Calculated properties

compound, symmetry, system, theory, result, lab value
Cu3Rh3S8, R-3m, -, r2SCAN, formation energy from the elements -0.5 eV atom⁻¹, -
cadmium(II) oxide (CdO), I4/m, -, r2SCAN, electron mass m* in the basal (ab) plane 0.20 m_0; electron mass parallel to the c-axis 0.17 m_0, "CdO (Fm-3m): electron mass = 0.3 m_e, electron mass = 0.14 m_e"
Au9BaBi2, R-3m, -, r2SCAN, Bi quadrupolar coupling magnitude 178 MHz; highest Bi NQR frequency 29.7 MHz, -
BaCCl2N2Yb, Cm, -, r²SCAN with spin–orbit coupling, r2SCAN Eg w/ SOC 0.34 eV, -
Br6FeNp, P-31m, Np-237 Mossbauer data, r²SCAN+rVV10, Np isomer shift relative to NpAl2 0.00 mm/s, -
Al3Hf2Sc, Imma, -, r2SCAN, zz component of the Sc electric-field-gradient tensor in its principal axis system 0.36 ×10²¹ V/m²; EFG asymmetry (Sc) 0.69; Sc quadrupolar coupling magnitude 1.91 MHz; highest Sc NQR frequency 0.388 MHz, -
Ca2CdN2, I4/mmm, -, r2SCAN, splitting of the top two valence bands 0.00 eV, -
CaO11P4, Cmce, -, r2SCAN, electron mass parallel to the a-axis 0.56 m_0; electron mass parallel to the c-axis 0.59 m_0; electron effective mass along the b axis 0.64 m_0, -
Ba2NpO6Sr, P21/c, -, r2SCAN, nearest-neighbour Np–O distance 2.06 Å; nearest-neighbour Sr–O distance 2.46 Å; nearest-neighbour Ba–O distance 2.67 Å, -
AlO6PtTe, P42nm, -, r2SCAN, volume 11 Å^3/atom, -
ZrSi2, Cmmm, -, r2SCAN, CIELAB lightness 78; a* (CIELAB colour) 2; yellowness (b*) 1; CIELAB chroma 2, -
CrFMoO4, P4/nmm, -, r²SCAN+U, electron effective mass mn* (density of states) 4.3 m_0; Nc at 300 K 2.2e+20 per cm³; ΔE to next CB (same spin) 0.01 eV; effective mass (holes) 3.4 m_0; density of states effective mass of holes 4.8 m_0; effective density of states in the valence band at 300 K 2.6e+20 per cm³, -